β-Si3N4 (P63/m), Ti on Si's site next to interstitial H, charge -2, spin 1/2, about Cs symmetry, nucleus: Si with 4 N at 1.67 to 1.82 Å and 1 H at 1.75 Å, 2.84 Å from the atom with the most spin, mean of 2 alike by HSE06 hybrid DFT => Voronoi spin population of the atom 0.004 electrons, local s-channel spin population (PAW-sphere projection) 0.001 electrons, spin-up minus spin-down p occupation in the atom's PAW sphere 0.002 electrons, Nd↑ − Nd↓ in the atom's PAW sphere 0.001 electrons
SnO₂:Ta (P42/mnm, 2.08% of Sn sites, [Ta] = 5.7×10²⁰ cm⁻³), periodic charge-neutral doping, pristine r2SCAN lattice constants, SOC not included by TASK on r²SCAN geometries (remark: not checked against measurements) => number of free electrons donated by each dopant atom 1
rhombohedral YOF, C atom occupying an O lattice site by HSE06 hybrid DFT => r_min(C–O), charge state q = +6 1.26 Å, C off-site displacement, q = +6 1.94 Å, r_min(C–O), charge state q = +4 1.30 Å, C off-site displacement, q = +4 1.09 Å, r_min(C–O), charge state q = +2 1.34 Å, C off-site displacement, q = +2 0.30 Å
gas-phase dissociation SiH2MeCl → SiHMeCl + H by r²SCAN-D4//ωB97X-D3(BJ) (remark: not checked against measurements) => BDE at 0 K 3.73 eV
gaseous ZrCl4(CO)⁺, doublet, cation of: carbonyltetrachlorozirconium by ωB97X-D3(BJ) => max. bond angle Cl-Zr-Cl 123 °
methylated amorphous SiO2 (a model of SiOCH), with 2.8 Si-CH3 and 1.4 OH per nm², reaction O-[C3H9Si]* + RuCpEt(CO)2 → O-Ru(C5H5)(CO)2* + [C3H9Si]Et (RuCpEt(CO)2 = dicarbonyl(cyclopentadienyl)(ethyl)ruthenium) at a full inhibitor layer of (dimethylamino)trimethylsilane (bound by SiMe3(NMe2) + H* → SiC3H9* + C2H7N; 0.7 per nm²), 1.45 nm² cell, gas at 10 Pa by transition-state theory on ωB97M-V//r²SCAN+rVV10 (remark: not checked against measurements; a higher saddle may lie on the way; a spectator ligand has slipped on or left its metal; one patch of a glass that a learned potential made; the slab may have a lower form; with estimated vibrations) => base-10 logarithm of the per-site net rate in s⁻¹ at 150 °C, assuming no competing reactions -38.4, base-10 logarithm of the per-site net rate in s⁻¹ at 250 °C, assuming no competing reactions -31.4, base-10 logarithm of the per-site net rate in s⁻¹ at 350 °C, assuming no competing reactions -26.6
gaseous Al(NCO)2, name: bis(isocyanato)aluminium by ωB97X-D3(BJ) => Al–N distance (center to ligand) 1.775 Å, θ(N–Al–N) 116 °
amorphous In-Ga-Zn oxide (In:Ga:Zn = 1:1:4), O atom (bonded to 1 In, 1 Ga and 1 Zn; 3.84 Å from the defect) at interstitial H (charge +1; as a hydroxyl; nearest metals Ga at 2.4 Å, Zn at 2.6 Å, In at 2.6 Å, Ga at 3.1 Å and Ga at 3.5 Å) by LAK on r²SCAN geometries (remark: such values missed their lab check; a learned potential made the glass) => C_Q(¹⁷O) 4.94 MHz